Simulation summary

When Ni_Si in 4H-SiC (h configuration on the Si sublattice, M(q = 0) = 2 μ_B, M(q = -1) = 3 μ_B) is calculated with HSE06 hybrid DFT (remark: from an extrapolated curve; such barriers missed their lab check, and real ones can be far lower), the classical capture barrier from the configuration-coordinate curves (hole capture at charge -1) is 0.35 eV.

We ran DD-r²SCAN on Cd_Hf in baddeleyite-type HfO2 (net spin moment: 2 μB for charge +2, 1 μB for charge +1) (remark: the same atoms are lower as another defect; the host also self-traps holes; from an extrapolated curve; such barriers missed their lab check, and real ones can be far lower) and found that its classical capture barrier from the configuration-coordinate curves (hole capture at charge +1) is 0.04 eV and its Marcus capture barrier (hole capture at charge +1) is 0.04 eV.

We ran HSE06 hybrid DFT on H_i in diamond cubic Si (net spin moment: 1 μB for charge 0, 0 μB for charge -1, metastable defect configuration for charge 0) (remark: one charge is never the lowest (negative U); such barriers missed their lab check, and real ones can be far lower) and found that its classical capture barrier from the configuration-coordinate curves (electron capture at charge 0) is 0.54 eV, its Marcus capture barrier (electron capture at charge 0) is 0.44 eV and its Marcus capture barrier (hole capture at charge -1) is 0.18 eV.

We ran HISS on interstitial H next to interstitial O in β-Si3N4 in P63/m (net spin 1 μB at charge 0 and 0 μB at charge -1, in a metastable form at charge 0) (remark: one charge is never the lowest (negative U); from an extrapolated curve; such barriers missed their lab check, and real ones can be far lower) and found that its classical capture barrier from the configuration-coordinate curves (hole capture at charge -1) is 0.00 eV.

When Hg on Ga's site in wurtzite GaN in P63mc (net spin 2 μB at charge +1 and 1 μB at charge 0) is calculated with HISS (remark: such barriers missed their lab check, and real ones can be far lower), the classical capture barrier from the configuration-coordinate curves (hole capture at charge 0) is 0.00 eV and the Marcus capture barrier (hole capture at charge 0) is 0.00 eV.

We ran HSE06 hybrid DFT on Hf on Si's site next to a vacancy of O in α-quartz SiO2 in P3221 (net spin 0 μB at charge +2 and 1 μB at charge +1, in a metastable form at charge +2) (remark: one charge is never the lowest (negative U); one vibration describes it poorly; such barriers missed their lab check, and real ones can be far lower) and found that its classical capture barrier from the configuration-coordinate curves (hole capture at charge +1) is 0.05 eV.